Within r²SCAN, AlAs (space group P63mc, hexagonal) (remark: doubtful: it includes the strain energy of another functional's geometry) is found to have a formation energy of 0.28 eV per atom. Measurements on AlAs (F-43m) find a formation enthalpy of -27.8 kcal/mol (298 K). Within SCAN, HfZr2MoC4 (space group Cm) (remark: doubtful: it includes the strain energy of another functional's geometry) is found to have a formation energy of -0.32 eV per atom. Within LDA, Al2AsSb (space group R3m, rhombohedral) is found to have a formation energy of -0.26 eV per atom. KNaAu2 (space group P4/mmm) was studied in LDA, where its formation energy equals -0.16 eV per atom. A two-dimensional (2D) nanosheet of CdF2 was studied in LDA (remark: doubtful: it includes the strain energy of another functional's geometry), where its formation energy equals -2.13 eV per atom. HfZrSn2O8 (space group P-1, triclinic) (1/1 superlattice) was studied in SevenNet-0 (machine-learned potential), where its formation energy equals -2.55 eV per atom. Zn4SeSTe2 (space group P3m1) (2 + 2 superlattice) was studied in GGA-PBE, where its formation energy equals -0.56 eV per atom.